- tetragonal AlGaSb2 in I-42d: r²SCAN+rVV10 net magnetization 0.0 μB per atom
- Na2BaGeSb2(PO4)6 in C2/m: r²SCAN net magnetization 0.0 μB per atom